Calculated properties

As2CrN2SnTh2 in P-4m2 by DFT-r2SCAN → E_form -1.12 eV/atom
BaTiSe3 in Pm-3m by DFT-HSE06 → E_form -1.59 eV/atom
CdPbS3Sn in P3m1 by DFT-PBEsol → E_form -0.52 eV/atom
La6Se8Y in Fm-3m by PET-OMat-S (machine-learned potential) → E_form -2.00 eV/atom
Al2C2Cr3Hf in P3m1 by TM → E_form -0.25 eV/atom
dicalcium silicate in P2_1/m by TM (remark: doubtful: it includes the strain energy of another functional's geometry) → E_form -3.10 eV/atom [experiment: Ca2SiO4 (β, P21/c): formation enthalpy = -2310 kJ/mol (298 K)]
PtS10Sn2Ta2 in P-3m1 by HSE06+D3(BJ) (remark: doubtful: it includes the strain energy of another functional's geometry) → E_form -0.77 eV/atom
Rb2CdGeSe4 in I-4 by DFT-HSE06 → E_form -0.90 eV/atom